HSE06 ΔSCF on r²SCAN+rVV10 geometries gives a surface As atom (bonded to Ga and 2 In, and to Si of the adsorbate; 0.5 Å below the adsorbate-free surface's top heavy atom) beside reacted Si2Cl6 (split into Cl5Si2 (on As) and Cl (on Ga)) on bare, unpassivated (110) In$_{0.5}$Ga$_{0.5}$As (coverage 0.69 per nm²) (remark: its lab check passed, but had no case like this; the alloy is an ordered stand-in; other products may be lower) a core-level As 3d5/2 binding-energy shift (relative to the substrate's own line) of 0.50 eV.